First-principles data

TaRbCs2Te4 (I-42m, tetragonal) by r2SCAN+rVV10 -> mean electron effective mass 0.90 electron masses
UOBr2 (Cm, monoclinic) by r2SCAN+rVV10 -> mean electron effective mass 9.50 electron masses
LiBa2LaTe4 (P2/m) by r2SCAN+rVV10 -> mean electron effective mass 0.44 electron masses
ordered RbSe0.5S0.5 (Cmcm, orthorhombic) by r2SCAN+rVV10 -> mean electron effective mass 0.67 electron masses
FeBiSr2O6 (Fm-3m, cubic) by r2SCAN+U -> mean electron effective mass 0.30 electron masses
In2Cu2O5 (Pna21, orthorhombic) by r²SCAN -> mean electron effective mass 0.33 electron masses
InCuCeS3 (Cmcm, orthorhombic) by r²SCAN -> mean electron effective mass 25.00 electron masses
GePO3F (P21/c, monoclinic) by r2SCAN+rVV10 -> mean electron effective mass 0.83 electron masses